First-principles data

RbNa3Mg4F12 in No. 229 by vdW-DF-cx (remark: doubtful: it includes the strain energy of another functional's geometry) -> formation energy -3.40 eV/atom